## TiSiO₄ (C222₁, #20)
r2SCAN50+SOC results
computed band gap: 9.53 eV

## BeO (P6₃/m, #176)
evGW0@PBEsol results
computed band gap: 9.29 eV
experimental value: BeO (P63mc): band gap 10.6 eV

## pyrochlore Lu2V2O7 (Fd-3m), at 6 GPa
HSE06 results
remark: doubtful
computed band gap: 2.05 eV

## MgLaNS (R3m, #160)
r²SCAN results
computed band gap: 2.61 eV

## KTlO₂ (P3̄m1, #164)
WC results
computed band gap: 0.95 eV

## PdSe₂Br₆ (P1̄, #2)
GW (G₀W₀@r2SCAN) results
computed band gap: 2.45 eV

## SnGe5C2 (R3m), -1.5% biaxial strain in the (0001) plane
PBEsol results
computed band gap: 0.00 eV

## CdGeN2 (I-42d), +0.8% biaxial strain in the (001) plane
HSE06 results
computed band gap: 2.00 eV